1. ZrTiI4 (Cm): rVV10 G_VRH 14.69 GPa, modulus of elasticity (Hill average) 37.47 GPa, polycrystalline Poisson's ratio ν (Hill average) 0.275
2. InAl4As3Sb2 (Imm2): PET-OMAD-S (machine-learned potential) G_VRH 29.02 GPa, modulus of elasticity (Hill average) 74.29 GPa, polycrystalline Poisson's ratio ν (Hill average) 0.280, empirically estimated Vickers hardness 4.382 GPa, vL (polycrystal) 4.667 km/s, polycrystalline transverse sound velocity 2.580 km/s
3. SrEu3Mg4Bi8 (Amm2): GGA-PBEsol G_VRH 22.96 GPa, modulus of elasticity (Hill average) 57.11 GPa, Γ-point frequency of the computational cell's topmost phonon branch 258.9 cm^-1, highest spin magnetic moment among all atomic sites 6.834 μ_B, ΔE_mix vs. I4/mmm EuMgBi2 and I4/mmm SrMgBi2 2.034 meV/atom, polycrystalline Poisson's ratio ν (Hill average) 0.243
4. Sc4Ni8Pt8ZnAu3 (Fmm2): PET-OMat-S (machine-learned potential) G_VRH 66.23 GPa, modulus of elasticity (Hill average) 175.3 GPa, Γ-point frequency of the computational cell's topmost phonon branch 327.0 cm^-1, ΔE_mix vs. Imm2 ScNi2Pt2Au and Imm2 ScNi2Pt2Zn -7.299 meV/atom, polycrystalline Poisson's ratio ν (Hill average) 0.324, vL (polycrystal) 4.410 km/s
5. Nb2CrFeRu2 (C2/m): PET-OMat-S (machine-learned potential) G_VRH 63.84 GPa, modulus of elasticity (Hill average) 173.2 GPa, Γ-point frequency of the computational cell's topmost phonon branch 309.6 cm^-1, ΔE_mix vs. R-3m Nb2CrFe3 and R-3m Nb2CrRu3 -10.19 meV/atom, polycrystalline Poisson's ratio ν (Hill average) 0.356, vL (polycrystal) 5.507 km/s
6. TaNbCo (Fmmm): MACE-MPA-0 (machine-learned potential) G_VRH 74.64 GPa, modulus of elasticity (Hill average) 202.8 GPa, polycrystalline Poisson's ratio ν (Hill average) 0.359, vL (polycrystal) 5.366 km/s, polycrystalline transverse sound velocity 2.519 km/s, Debye temperature from elastic wave velocities 337.4 K
7. CoPd2Ni (R3m): EAM (force field) G_VRH 57.48 GPa, modulus of elasticity (Hill average) 155.3 GPa, elastic constant C11 266.5 GPa, elastic constant C12 134.4 GPa, elastic constant C13 118.0 GPa, elastic constant C33 287.0 GPa
8. InAl3As2Sb2 (P3m1): MACE-MPA-0 (machine-learned potential) G_VRH 22.53 GPa, modulus of elasticity (Hill average) 59.18 GPa, elastic constant C11 79.56 GPa, elastic constant C12 38.57 GPa, elastic constant C13 34.08 GPa, elastic constant C33 105.4 GPa